Computed values

When a neutral C atom on Si's site in clean Si(001)-2×1, strained by +3.0% in its plane (2.51 nm² supercell) is calculated with r²SCAN+rVV10 (remark: a bare dimer is flat rather than buckled in some state; its k-points omit Γ, so the gap may be too wide; on this stretched face a flat dimer may be lower), the slab HOMO level with C in the outermost atomic layer, relative to vacuum is -5.09 eV, the lowest unoccupied state of the slab with C in the first atomic layer, relative to E_vac is -4.83 eV, the HOMO energy of the slab with C in the second atomic layer vs. vacuum is -5.10 eV and the lowest unoccupied level of the slab with C in the second atomic layer, relative to vacuum is -4.83 eV.